Calculations on ZrIrAl (#189) with DFT-r2SCAN yield a mean atomic volume of 17.3 A^3/atom.

With DFT-r2SCAN, we obtain for URePN (#129) a max. atomic moment of 1.38 μB, a saturation magnetization of 0.27 T, an unsigned degree of spin polarisation at EF of 66 % and a ferromagnetic stabilization energy relative to the lowest competing magnetic order of 50 meV per magnetic atom.

Calculations on CaHfGeO5 (#15) with DFT-PBE yield a magnetization M of 0.00 μB per atom.

Calculations on KFe2S4 (#87) with r²SCAN+rVV10 yield a max. atomic moment of 2.81 μB, a saturation magnetization of 0.00 T, an unsigned degree of spin polarisation at EF of 0.0 % and a ferromagnetic stabilization energy relative to the lowest competing magnetic order of -304 meV per magnetic atom.

With DFT-r2SCAN, we obtain for NbBeSi (Pnma) a G of 122 GPa and an E-modulus of 299 GPa.

Calculations on Fe4AlCr3O12 (#155) with r²SCAN+U yield a max. atomic moment of 3.92 μB, a saturation magnetization of 0.00 T and a ferromagnetic stabilization energy relative to the lowest competing magnetic order of -170 meV per magnetic atom.

With DFT-r2SCAN, we obtain for LuFe3Co2 (#191) a ΔEf of -0.11 eV/atom.

With DFT-PBE, we obtain for Sc5Ga3 (#193) a mean atomic volume of 21.2 A^3/atom.

With DFT-HSE06, we obtain for KLiAl2S4 (P21) a calculated lowest direct bandgap of 4.76 eV.

With r²SCAN+rVV10, we obtain for CsTi2ICl4 (#12) a density ρ of 3.55 g cm⁻³, an energy above the lowest-energy combination of other phases of 83 meV per atom and a cohesion energy of 3.95 eV/atom.

Calculations on Cd2MnUO6 (#15) with PBE+U yield a mean atomic volume of 14.8 A^3/atom.

Calculations on Y3Mg3BeSi2 (P-62m) with DFT-r2SCAN yield a max. atomic moment of 0.05 μB, a saturation magnetization of 0.03 T, an unsigned degree of spin polarisation at EF of 23 % and a ferromagnetic stabilization energy relative to the lowest competing magnetic order of 1.5 meV per magnetic atom.

With r²SCAN+U, we obtain for Fe2VO3F3 (#1) a max. atomic moment of 3.79 μB, a saturation magnetization of 0.00 T and a ferromagnetic stabilization energy relative to the lowest competing magnetic order of -71 meV per magnetic atom.

With DFT-PBE, we obtain for Ca4In2N (#141) a magnetization M of 0.00 μB per atom.

With r²SCAN+U+rVV10, we obtain for FeF4 (#148) a magnetization M of 0.00 μB per atom.

Calculations on wurtzite ZnTe (P63mc) with HSEsol yield a magnetization M of 0.00 μB per atom.